Computed values

* RbAgF3 (#221), neutral F monovacancy (VF), 35-atom cell: r²SCAN DOS within ~0.4 eV of E_F 0.258 states/eV per atom
* In (0001) surface (#194), 5.4 Å film: PBEsol+SOC (remark: doubtful: it includes the strain energy of another functional's geometry) surface energy γ 0.4 J/m²; vs measured: In (phase not stated): mean surface energy = 0.674 J/m² (high temperature, printed temperature unit doubtful)
* Nb2Mo3 (C2/m), (010) surface, 13.5 Å film: optB88-vdW (remark: doubtful: it includes the strain energy of another functional's geometry) surface energy γ 2.8 J/m²
* GeSb2Te4 (#160), ultrathin sheet, 1 layer: HSE06 (remark: doubtful) valence band maximum below the vacuum level 4.7 eV